- TiSi2 [Cmcm], Cl migration by the interstitial mechanism, on the way Cl takes a site of Si and pushes that atom out, at the highest saddle for diffusion in three dimensions, Cl next to 3 Si and 4 Ti, host Si displaced off the lattice sites: r²SCAN closest Cl-Si contact 2.27 Å, closest Cl-Ti contact 2.30 Å, off-centre distance of chlorine from the closest ideal silicon site (vacated) 0.87 Å, jump length of Cl 1.55 Å